{"formula": "monoclinic zirconium oxide", "sg": "P21/c", "case": "oxygen–oxygen defect pair (O_i–O_i), charge -2, C1 symmetry, atom: the other of the defect's two O, with 1 O and 3 Zr as neighbours", "xc": "r²SCAN", "largest eigenvalue of the on-site force-constant matrix (all other atoms held fixed) [eV/Å²]": 31.2, "self-force constant along the middle principal axis with the rest of the lattice frozen [eV/Å²]": 18.3, "lowest eigenvalue of the single-atom Hessian (all other atoms frozen) [eV/Å²]": 12.4}
{"formula": "Li and In co-doped wurtzite ZnO (25% and 25% of cation sites, respectively)", "case": "0 GPa, one Zn24Li12In12O48 quasirandom supercell, lowest of the unconstrained ferroelectric switching paths found, 48 formula units", "xc": "HSE06 on r2SCAN+rVV10 geometries", "theoretical Eg (at the transition state) [eV]": 1.98}
{"formula": "In4 cluster on Ir(111)", "case": "lowest-energy isomer identified, without surface reaction", "xc": "RPBE", "remark": "the same calculation in r2SCAN+rVV10 missed its lab check; a larger cell may hold a lower, longer shape", "binding energy per atom relative to isolated adatoms (positive = bound) [eV]": -0.01, "detachment energy of one atom to an isolated adatom [eV]": -0.03, "Eb/n relative to isolated gas-phase atoms (positive = bound) [eV]": 2.81, "splitting energy into 2-atom + 2-atom adsorbed clusters [eV]": -0.01}
{"formula": "amorphous phase of In-Ga-Zn-O with 2:3:1 cation stoichiometry", "case": "O atom (bonded to 3 Ga and 1 Zn at 1.87 to 2.50 Å), no defects, quench #4", "xc": "r²SCAN", "remark": "such values missed their lab check; a learned potential made the glass", "¹⁷O quadrupole coupling constant (C_Q) [MHz]": 4.52, "EFG asymmetry parameter η": 0.39}
{"formula": "AsO2(HPO4)(OH)²⁻ (aq)", "case": "tetrahedral, singlet, ligand bound by 1 phosphoryl O, protonated at phosphoryl O; ligand, in any protonation state: phosphate", "xc": "B3LYP-D4/C-PCM with 12 explicit outer waters", "mean coordination bond length ⟨As–O(phosphoryl)⟩ [angstrom]": 1.785, "⟨r(As–O_oxo)⟩ [angstrom]": 1.663, "⟨r(As–OOH)⟩ [angstrom]": 1.756, "number of H-bonds donated to outer-shell waters": 1, "count of accepted hydrogen bonds from outer-sphere water": 10}
{"formula": "Pd2Al3", "sg": "P-3m1", "case": "self-supporting film (orientation (10-10), thickness 3 nm), atomic layers: 25, termination: Al on both faces", "xc": "r²SCAN", "electronic density of states at the Fermi energy, N(EF) [states/(eV atom)]": 0.225}
{"formula": "OH-terminated amorphous InGaZnO4 (6.9 OH nm⁻²)", "case": "reaction O-H* + Sn(iPr)(NMe2)3 → O-Sn(iPr)(NMe2)2* + HNMe2 (first ligand exchange), slab area 1.16 nm² per cell", "xc": "rev-vdW-DF2//r2SCAN+rVV10", "remark": "not checked against measurements; one patch of a glass that a learned potential made", "binding energy of the reactant to the surface (negative if bound) [eV]": -1.45, "reaction energy from separated reactants to separated products [eV]": -1.50, "reaction energy at the best site found, after byproduct desorption and relative to the separated reactants [eV]": -2.00, "pre-desorption reaction energy E_rxn (vs. separated reactants) [eV]": -2.02, "ΔE_des (gaseous product) [eV]": 0.52}
{"formula": "amorphous phase of In-Ga-Zn-O with 2:1:3 cation stoichiometry", "case": "Ga atom (bonded to 5 O; 3.07 Å from the defect) at interstitial H (charge +1; as a hydroxyl; nearest metals Zn at 2.6 Å, Ga at 2.8 Å, In at 2.8 Å, In at 2.8 Å and Ga at 2.9 Å)", "xc": "HSE06 on r2SCAN geometries", "remark": "such values missed their lab check; a learned potential made the glass; includes a lasting rearrangement of the glass", "nuclear quadrupole coupling constant C_Q of ⁷¹Ga [MHz]": -4.4}
{"formula": "wet-chemical step in which aqueous HF2⁻ breaks the Si-Br bond on post-halogen-etch silicon (modeled as the cluster Si(SiH3)3-Br)", "case": "no further explicit waters, etchant at 1 mol/L, associative path", "xc": "LC-ωPBE-D3(BJ)/SMD//B3LYP-D4", "remark": "this method missed its lab check; the change with temperature is unreliable; rough, as its top isn't a saddle; with so few waters the barrier may be far off", "log₁₀(k_TST/s⁻¹) per bond (80 °C, [etchant] = 1 M)": 7.4}
{"formula": "ordered In0.5Al0.5P", "sg": "P-4m2", "case": "zinc at the aluminum position", "xc": "HSE06", "remark": "may be too deep; not checked against measurements", "trap level Et − Ev (0/-1) [eV]": 0.19, "trap depth Ec − Et (0/-1) [eV]": 2.07}
{"formula": "α-cristobalite SiO2(101) with 4.9 single silanols per nm²", "case": "band of the Si-O stretch of OH bonded to Si (mixed with the bend of OH bonded to Si; motion of the slab's own bonds; 5 modes per cell) at the reacting site before the step O-SiMe3* + SiCl4 → O-SiCl3* + SiMe3Cl (earlier: SiMe3(NMe2) binds at O-H and loses NMe2 as HNMe2), 1.6 nm² cell", "xc": "r2SCAN+rVV10", "remark": "not checked against measurements", "IR intensity per cell from the dynamic dipole normal to the surface [km/mol]": 430}
{"formula": "amorphous phase of In-Ga-Zn-O with 1:2:1 cation stoichiometry", "case": "O atom (bonded to 2 Ga and 1 Zn; 2.90 Å from the defect) at an O vacancy (charge 0; the missing O was bonded to 1 In, 1 Ga and 1 Zn; nearest metals Ga at 1.6 Å, Zn at 1.8 Å, In at 2.5 Å, Zn at 3.2 Å and Ga at 3.3 Å)", "xc": "HSE06 on r2SCAN geometries", "remark": "such values missed their lab check; a learned potential made the glass; the sign means little, as η is near 1", "¹⁷O quadrupole coupling constant (C_Q) [MHz]": -4.97}
{"formula": "amorphous Ga-Zn oxide (Ga:Zn = 1:5)", "case": "Zn atom (bonded to 4 O at 1.93 to 2.03 Å), defect-free, quenched sample 7", "xc": "HSE06 on r2SCAN geometries", "remark": "such values missed their lab check; a learned potential made the glass", "⁶⁷Zn quadrupole coupling C_Q (eQV_zz/h) [MHz]": 14.6}
{"formula": "zinc-blende boron monophosphide", "sg": "F-43m", "case": "tantalum interstitial, in the q = +1 charge state", "xc": "HSE06 (partly with r2SCAN force constants) + T-matrix", "remark": "not checked against measurements; from a small supercell, whose images affect the defect strongly", "f_res,min from the phonon scattering phase shifts, sharp or broad resonance [THz]": 3.3}
{"formula": "polar orthorhombic hafnium dioxide", "sg": "Pca21", "case": "lanthanum–tantalum defect pair (La_Hf–Ta_Hf), charge -3, spin 1/2, about C1 symmetry, nucleus: O with 4 Hf at 2.13 to 2.26 Å, 3.67 Å from the atom with the most spin", "xc": "r2SCAN on HSE06 geometries", "remark": "the electron may be partly the host's own; in a test radical the isotropic part was over 25% off the all-electron value", "isotropic ¹⁷O HFCC [MHz]": -6.43, "uniaxial hyperfine constant b of the oxygen-17 nucleus (A∥ = a + 2b) [MHz]": -1.53}
{"formula": "BN in the cubic F-43m structure with 1.56% of the B atoms replaced by C (1.3×10²¹ cm⁻³)", "case": "ordered neutral dopants, r2SCAN lattice parameters of the pristine host, site symmetry 3m, spin-orbit coupling neglected", "xc": "TASK on r2SCAN geometries", "remark": "not checked against measurements; other states lie between the host-like edges", "theoretical Δ(EC − EV) on doping for the host-like band edges [eV]": -0.055}
{"formula": "HfSi2", "sg": "Cmcm", "case": "free-standing 3.16 nm thick (010) film, 21 atomic layers, both faces Si-terminated and cut 2.10 Å above the next Hf layer", "xc": "PBEsol on rescaled r2SCAN geometries", "remark": "this method missed its lab check on elements' work functions", "Φ [eV]": 5.27}
{"formula": "clean MgO(100)", "case": "ordered monolayer of the carboxylic acid C9H18O2 (R-COOH → RCOO* + H*, R = octyl, H* on a surface anion), Γ = 3.25 molecules nm⁻², 2/cell", "xc": "rev-vdW-DF2", "remark": "this kind of calculation missed its lab check; such changes were mostly too negative", "coating-induced work function change Δφ from the vacuum level shift under flat-band conditions [eV]": 0.69}
{"formula": "amorphous indium gallium oxide with an atomic In:Ga ratio of 1:2", "case": "Ga atom (bonded to 4 O at 1.80 to 1.90 Å) (the 4th highest in coupling of 5 such), no defects, quench #6", "xc": "r²SCAN", "remark": "such values missed their lab check; a learned potential made the glass", "nuclear quadrupole coupling constant C_Q of ⁷¹Ga [MHz]": -15.7, "EFG asymmetry parameter η": 0.78}
{"formula": "amorphous indium zinc oxide with an atomic In:Zn ratio of 1:1", "case": "O atom (bonded to 4 In; 2.54 Å from the defect) at an O vacancy with one H 2.0 Å away (charge -1; as H on metal; the missing O was bonded to 3 In and 1 Zn; the metals nearest to the vacant site are Zn at 1.5 Å, In at 2.0 Å, In at 2.3 Å, In at 2.8 Å and In at 3.0 Å)", "xc": "r²SCAN", "remark": "not checked against measurements; a learned potential made the glass; it may ionize in a larger cell; metals trap two of the electrons, and in HSE06 such forms are almost never as stable as charge +1; without the cell's charged background, about 0.2 eV higher per unit of positive charge; with the core hole its sign may differ", "O 1s binding energy shift in the initial-state approximation, relative to the O mean in the pristine film [eV]": 0.17, "initial-state chemical shift of the O 1s XPS binding energy from the same atom's defect-free value [eV]": -0.21}
{"formula": "gallium mononitride", "case": "iron–lithium defect pair (Fe_Ga–Li_Ga), charge 0, spin 5/2, about C1 symmetry, nucleus: N with 1 Fe at 1.85 Å, 2 Ga at 1.95 to 1.96 Å and 1 Li at 2.15 Å, 1.85 Å from the atom with the most spin", "xc": "HSE06", "remark": "the ground state is unsure; may be spin-contaminated", "¹⁴N A-tensor eigenvalue of smallest magnitude [MHz]": 6.15, "nitrogen-14 hyperfine interaction tensor eigenvalue with the middle absolute value [MHz]": -8.13, "A(¹⁴N) principal value (largest in magnitude) [MHz]": 8.29, "core polarisation term of the ¹⁴N isotropic HFCC [MHz]": 3.19}
{"formula": "α-bismuth triselenide", "case": "niobium at the bismuth position", "xc": "HSE06", "remark": "this method missed its lab check on levels", "zero-phonon transition energy for hole capture by the q = +1 defect [eV]": 0.62, "Franck–Condon shift for hole capture at charge +1 [eV]": 0.22, "average vibrational quantum for hole capture by a center of charge +1 [meV]": 20, "lower-bound Huang-Rhys factor for capture of a hole by the defect with charge +1": 10.8, "classical energy barrier for hole capture by multiphonon emission at charge +1 [eV]": 0.19, "peak emission energy Eem for hole capture at charge +1 (if radiative) [eV]": 0.40}
{"formula": "Cl* on Br-precovered, Si-terminated tetragonal MoSi2(112) (6.5 Br/nm²)", "case": "cell cross-section 1.24 nm^2", "xc": "optB88-vdW//rev-vdW-DF2", "remark": "the same calculation in rev-vdW-DF2 missed its lab check on clean surfaces; the surface itself rearranges; the layer has a lower arrangement that the search missed", "binding energy to the surface (negative if bound) [eV]": -3.22, "adsorption energy difference from the bare surface (positive if weaker) [eV]": 0.55}
{"formula": "amorphous phase of In-Ga-Zn-O with 1:3:2 cation stoichiometry", "case": "Zn atom (bonded to 4 O; 3.11 Å from the defect) at an O vacancy with one H 3.9 Å away (charge -1; as H on metal; the missing O was bonded to 2 Ga and 1 Zn; the metals nearest to the vacant site are Zn at 1.2 Å, Ga at 1.8 Å, Ga at 2.2 Å, Zn at 3.1 Å and Zn at 3.6 Å)", "xc": "HSE06 on r2SCAN geometries", "remark": "such values missed their lab check; a learned potential made the glass; metals trap two of the electrons, and in HSE06 such forms are almost never as stable as charge +1; includes a lasting rearrangement of the glass", "⁶⁷Zn quadrupole coupling C_Q (eQV_zz/h) [MHz]": 28.6}
{"formula": "C-type yttrium(III) oxide", "case": "titanium at the yttrium position, Y site type: 6 × O at mean 2.28 Å, spin polarization 0 μB at q = +1 and 1 μB at q = 0", "xc": "r²SCAN", "remark": "this method missed its lab check", "trap level Et − Ev (+1/0) [eV]": 3.26, "trap depth Ec − Et (+1/0) [eV]": 1.41}
{"formula": "oxygen vacancy (V_O) in the vicinity of the Al2O3/Si(001) interface", "case": "1.0 Å on the Al2O3 side of interface 2, the lower Si(001)/Al2O3 interface, site bonded to 2 Al, 1 Si", "xc": "HSE06", "remark": "one site in one model", "total spin moment in charge state +2 [μB]": 0.00, "minimum cross-vacancy Si-Al distance, q = +2 [angstrom]": 3.23}
{"formula": "Ta3B4", "sg": "Immm", "xc": "RPBE + Boltzmann transport", "remark": "the same calculation in r2SCAN missed its lab check", "ρph along the a axis at 373 K [μΩ·cm]": 11.4, "electron-phonon resistivity at 373 K along [010] [μΩ·cm]": 14.8, "ρph along the c axis at 373 K [μΩ·cm]": 16.4, "direction-averaged phonon-limited resistivity at 373 K [μΩ·cm]": 13.9}
{"formula": "Ga7AlAs8", "sg": "F-43m", "case": "interstitial Ti, an ordered alloy, with the pure elements as reservoirs", "xc": "rev-vdW-DF2 with HSE06 band edges", "remark": "a lower state may be missing; not checked against measurements", "formation energy with the Fermi level at midgap [eV]": 1.68, "ground-state defect charge for EF − EV = Eg/2 [e]": 1}
{"formula": "an As dangling bond (backed by two Ga and one Al) with added NH2 near the interface of Al2O3 on As-terminated GaAs(001)", "case": "1.0 Å into the GaAs from interface 2, the lower As-terminated (001) face of GaAs against Al2O3", "xc": "HSE06", "remark": "one site in one model; a metastable level; a lower structure may be missing; the passivant also bonds to other atoms; includes a wider rearrangement of the stack; this method missed its lab check", "trap energy ET − EV for the +2/+1 transition, with respect to the GaAs valence band [eV]": 0.05}
{"formula": "amorphous In3GaZn2O8 with an amorphous HfO2 overlayer", "case": "Hf atom (bonded to 6 O at 1.96 to 2.41 Å; 2.1 Å from the defect's centre; 5.2 Å into the amorphous HfO2 from the other interface) at an O vacancy (charge 0; 5.5 Å into the amorphous HfO2 from the interface) in a stack", "xc": "HSE06", "remark": "one small model of the interface", "ground-state IAO charge of Hf [e]": 1.21}
{"formula": "monoclinic ZrO2, space group P21/c, with Mg on 3.12% and Nb on 6.25% of cation sites", "case": "zero stress, one Zr29Nb2MgO64 special quasirandom structure (SQS)", "xc": "LDA", "remark": "not checked against measurements", "ΔE relative to the polar Pca2_1 phase [meV per formula unit]": -37.9}
{"formula": "zinc-blende ZnS", "case": "argon interstitial, chemical potentials referenced to the elemental phases", "xc": "rev-vdW-DF2 with HSE06 band edges", "remark": "a lower state may be missing; not checked against measurements", "formation energy with the Fermi level at midgap [eV]": 4.60, "ground-state defect charge for EF − EV = Eg/2 [e]": 0.00}